Calculated properties

compound  case  functional  shortest F_ads–Cu_surf bond distance [Å]
XeF₂ on unpassivated, bare Cu(111)  coverage 1.14 per nm², reacted: split into Xe (unbound) and 2 × F (on Cu), 2 Xe-F bonds opened  vdW-DF2  2.12